- Mg4Pt3 (R-3m): r2SCAN+SOC density of states N(E) averaged over approximately EF ± 0.2 eV 0.306 states/eV per atom
- In2AlN3 (P3m1), neutral In vacancy (site 2 of 4), supercell of 36 atoms: DFT-LDA total spin magnetic moment of the cell 2.996 μ_B, largest local spin magnetic moment μ_spin 0.793 μ_B
- Y4Ag2InGa (R-3m), (11-20) facet, film thickness 5.1 Å: DFT-LDA (remark: doubtful: it includes the strain energy of another functional's geometry) γ_surf 1.23 J/m2
- Bi3Sb3S2Te7 (P1): PET-OMat-S+D3(BJ) (machine-learned potential) (remark: doubtful) formation energy -0.20 eV/atom
- Ca4Al6O13 (I-43m), Sb substituting for Ca, 1 in 8: r2SCAN+D3(BJ)-ATM total spin magnetic moment of the cell 1 μ_B, largest local spin magnetic moment μ_spin 0.238 μ_B
- Rh3Pt4 (Fmmm): DFT (r2SCAN) volume 14.6 A^3/atom
- RbCuZnS2 (Cmme): DFT (r2SCAN) formation energy -0.93 eV/atom
- ZrCuGe2 (P4/nmm), Ni substituting for Cu, 1 in 8: DFT (PBEsol) energy of substitution -0.23 eV
- Sc4As3Se (Cmmm), Te substituting for Se, substitution level 1/4: DFT (r2SCAN) unit cell dimension a 7.780 Å, b-axis lattice constant 11.00 Å, c 3.884 Å, average distance from the dopant site to its 6 nearest neighbors 2.877 Å, per-atom volume change ΔV/V0 1.489 %
- Co2NiAl4 (R3m): PBEsol+DMFT largest screened d-shell local moment in the paramagnetic phase 0.367 μ_B, largest unscreened (instantaneous) d-shell local moment 1.428 μ_B, QP mass enhancement 1.532
- MnHfAs2O8 (I-4m2), neutral O vacancy (2-fold site), supercell of 36 atoms: PBEsol+DMFT (remark: not the ground state) largest screened d-shell local moment in the paramagnetic phase 4.855 μ_B, largest unscreened (instantaneous) d-shell local moment 4.869 μ_B
- Co4Pd (R-3m), (11-20) facet, film thickness 7.6 Å: DFT (PBEsol) density of states N(E) averaged over approximately EF ± 0.2 eV 1.003 states/eV per atom, spin polarization near the Fermi level -70.39 %, largest local spin magnetic moment μ_spin 1.961 μ_B
- MgY2Cu2 (P4/mbm): SCAN+rVV10 (remark: doubtful) density of states N(E) averaged over approximately EF ± 0.2 eV 0.944 states/eV per atom
- Ta3V (Fm-3m), (110) facet, film thickness 6.8 Å: MVS density of states N(E) averaged over approximately EF ± 0.2 eV 1.312 states/eV per atom
- Ba3Sr3Ir3Al2Ga (Cm): DFT (PBEsol) avg. distance from Ga to its 3 NNs 2.512 Å, avg. distance from Al to its 3 NNs 2.481 Å
- D022 TaPd3 (I4/mmm), Rh substituting for Ta, substitution level 1/9: r2SCAN+SOC (remark: doubtful: it includes the strain energy of another functional's geometry) energy of substitution 1.86 eV
- iridium trifluoride (R-3c), (11-20) facet, film thickness 9.9 Å: hybrid DFT (HSE06) electron affinity (EA) 5.67 eV
- Y6GeTe3Se2 (C2/m), (010) facet, film thickness 12.4 Å: hybrid DFT (HSE06) density of states N(E) averaged over approximately EF ± 0.2 eV 0.480 states/eV per atom
- ordered Hf0.5Ti0.5C (P4/nmm), neutral C vacancy (next to 1 Hf and 5 Ti), vs. pure elements, 32 atoms/cell: WC (remark: doubtful: it includes the strain energy of another functional's geometry) energy of formation 1.14 eV
- ScAl2 (P6_3/mmc): HISS calculated band gap Eg 0.00 eV [lab value: ScAl2 (C15 (Cu2Mg type), Fd-3m): band gap = 0 eV (a metal, no gap)]
- TiRu3Al2 (P4/mmm), (110) facet, film thickness 8.5 Å: r2SCAN+D3(BJ) vacuum work function 4.61 eV
- ordered Ta0.5Nb0.5W (P4/mmm): HSEsol+SOC calculated band gap Eg 0.00 eV
- Ru2RhAl3 (P4/mmm), (110) facet, film thickness 6.3 Å: r2SCAN+D3(BJ) γ_surf 2.78 J/m2
- Ti5RhCo4 (P4/mmm): BEEF-vdW density of states N(E) averaged over approximately EF ± 0.2 eV 1.039 states/eV per atom, spin polarization near the Fermi level 16.31 %, largest local spin magnetic moment μ_spin 0.837 μ_B